Task: estimate the r²SCAN result for Sn2GeSi2C (Cm).
Answer: volume 20.8 Å³ per atom

Task: estimate the r²SCAN result for TaW2MoP4 (P-6m2).
Answer: volume 14.8 Å³ per atom